Crystal	Functional	Remark	Interstitial O migration energy along [$\bar{1}$11] [eV]	Interstitial O migration energy along [1$\bar{4}$5] [eV]
diffusion of oxygen along a Σ7 (321)[$\bar{1}$11] symmetrical tilt grain boundary in face-centered cubic iridium	r²SCAN	this method missed its lab check	1.00	1.35